First-principles data

crystal & space group & case & method & d(Si–C) of the most stretched bond at tensile strain ε = 12.5% [Å] & d(Si–C) of the most stretched bond at tensile strain ε = 15% [Å] & d(Si–C) of the most stretched bond at tensile strain ε = 16.5% [Å] & d(Si–C) of the most stretched bond at tensile strain ε = 17.5% [Å] & d(Si–C) of the most stretched bond at tensile strain ε = 18.8% [Å] & d(Si–C) of the most stretched bond at tensile strain ε = 20% [Å] \\
\hline
silicon carbide & P6$_{3}$mc, #186 & 4H polytype, in tension along [2-1-13], other stresses relaxed & DFT (r2SCAN) & 2.100 & 2.168 & 2.214 & 2.250 & 2.302 & 2.369 \\